1. wurtzite ZnO, Si–Ag defect pair (Si(Zn)–Ag(Zn)), charge +2, spin 1/2, about C1 symmetry, nucleus: Zn with 4 O at 1.96 to 1.98 Å, 3.1 Å from the atom with the most spin: r2SCAN on HSE06 geometries (remark: the isotropic part lacks core polarization) isotropic ⁶⁷Zn hyperfine coupling a -8.20 MHz, axial ⁶⁷Zn hyperfine coupling b (A∥ = a + 2b) -1.82 MHz